r2SCAN predicts that Sr2Rh4AuSn3 [P-4m2] has a 5p orbital population per Sn atom (occupied states) of 2.8 and a tin 5p band centre (filled states only, Fermi level at zero) of -3.05 eV.

r2SCAN predicts that K$_7$PbBi$_2$B$_{15}$O$_{30}$ [R32] has a 2p orbital population per O atom (occupied states) of 4.9 and an O 2p-band center vs. VBM (occupied states) of -3.96 eV.

r2SCAN+rVV10 predicts that Sr$_6$SbP$_2$I$_3$ [C2/m] has a 5p orbital population per I atom (occupied states) of 5.7 and an I 5p-band center vs. VBM (occupied states) of -3.76 eV.

r2SCAN predicts that CaAg2In4 [Pnma] has a 4d orbital population per Ag atom (occupied states) of 9.7, a silver 4d band centre (filled states only, Fermi level at zero) of -5.37 eV, a 5s orbital population per In atom (occupied states) of 1.3, an indium 5s band centre (filled states only, Fermi level at zero) of -5.50 eV, a 5p orbital population per In atom (occupied states) of 2.3 and an indium 5p band centre (filled states only, Fermi level at zero) of -2.83 eV.

r2SCAN+rVV10 gives Cs$_2$NaAsS$_4$ [C2/m] a 5p orbital population per Cs atom (occupied states) of 6.0, a Cs 5p-band center vs. VBM (occupied states) of -7.46 eV, a 4s orbital population per As atom (occupied states) of 1.4, an As 4s-band center vs. VBM (occupied states) of -12.67 eV, a 4p orbital population per As atom (occupied states) of 2.7 and a 3p orbital population per S atom (occupied states) of 4.9.

r2SCAN predicts that Ca$_4$AgAu$_3$ [I4/mmm] has a 4d orbital population per Ag atom (occupied states) of 9.9, a silver 4d band centre (filled states only, Fermi level at zero) of -5.16 eV, a 5d orbital population per Au atom (occupied states) of 9.8 and a gold 5d band centre (filled states only, Fermi level at zero) of -4.72 eV.

r2SCAN predicts that YPt$_7$Sn$_2$P$_2$ [I4/mmm] has a 5p orbital population per Sn atom (occupied states) of 2.4, a tin 5p band centre (filled states only, Fermi level at zero) of -3.15 eV, a 3p orbital population per P atom (occupied states) of 3.4 and a phosphorus 3p band centre (filled states only, Fermi level at zero) of -5.15 eV.

r2SCAN predicts that NbV$_2$Pt [P4$_2$/mmc] has a 4d orbital population per Nb atom (occupied states) of 4.4, a niobium 4d band centre (filled states only, Fermi level at zero) of -2.58 eV, a 3d orbital population per V atom (occupied states) of 3.9, a vanadium 3d band centre (filled states only, Fermi level at zero) of -1.57 eV, a 5d orbital population per Pt atom (occupied states) of 8.8 and a platinum 5d band centre (filled states only, Fermi level at zero) of -4.47 eV.

r2SCAN gives RbHoP$_4$O$_{12}$ [P2$_1$/c] a 4p orbital population per Rb atom (occupied states) of 6.0, a Rb 4p-band center vs. VBM (occupied states) of -8.05 eV, a 5d orbital population per Ho atom (occupied states) of 1.1, a Ho 5d-band center vs. VBM (occupied states) of -3.47 eV, a 3p orbital population per P atom (occupied states) of 1.1 and a P 3p-band center vs. VBM (occupied states) of -5.42 eV.

r2SCAN+rVV10 predicts that C$_{16}$H$_{12}$Br$_2$N$_2$ [Cc] has a 2p orbital population per C atom (occupied states) of 2.7, a C 2p-band center vs. VBM (occupied states) of -5.56 eV, a 1s orbital population per H atom (occupied states) of 0.6, a H 1s-band center vs. VBM (occupied states) of -6.33 eV, a 2p orbital population per N atom (occupied states) of 3.5 and a N 2p-band center vs. VBM (occupied states) of -4.86 eV.

r2SCAN predicts that SrYPt$_2$Ga$_2$ [P$\bar{3}$m1] has a 4p orbital population per Ga atom (occupied states) of 2.4 and a gallium 4p band centre (filled states only, Fermi level at zero) of -2.64 eV.

r2SCAN gives Y2MgIn [P4/mmm] a 4d orbital population per Y atom (occupied states) of 2.3, an yttrium 4d band centre (filled states only, Fermi level at zero) of -1.38 eV, a 5s orbital population per In atom (occupied states) of 1.2, an indium 5s band centre (filled states only, Fermi level at zero) of -5.71 eV, a 5p orbital population per In atom (occupied states) of 2.5 and an indium 5p band centre (filled states only, Fermi level at zero) of -1.89 eV.